First-principles data

Q: What does r²SCAN give for a (100) slab of GdMnO3 (gadolinium manganite) in Pnma, #62?
A: The adsorption energy of whole H2O in the try's functional is -1.03 eV.

Task: estimate the r²SCAN result for a (100) slab of hafnon (hafnium silicate).
Answer: adsorption energy of whole H2O in the try's functional -1.11 eV